DFT-r2SCAN predicts that Ca1 P2 Ru2 in I4/mmm has a plasma energy of 4.2 eV, a root mean square Fermi speed of 0.66 ×10⁶ m/s, a coupling weighted logarithmic mean phonon energy of 19 meV, a coupling weighted root mean square phonon energy of 27 meV, a lambda times mean square phonon energy of 210 meV² and a phonon energy below which half of lambda lies of 20 meV.